According to r2SCAN+rVV10, a free-standing (0001) film of 4 cation layers cut from hexagonal (P-3m1) La2O3 (indexed on a 3.9 × 3.9 × 6.1 Å cell, 2×2 cell, with 1 H2O taken up on each face per 53 Å² cell) (remark: not checked against measurements; it may have no barrier to the lower form; only metastable) has an in-plane surface stress τ in the direction of the 7.86 Å cell vector (positive in tension) of 0.53 N/m, a surface stress σs perpendicular to the 7.86 Å cell vector (negative if compressive) of 0.65 N/m and a magnitude of the surface shear stress along the 7.86 Å cell edge of 0.11 N/m.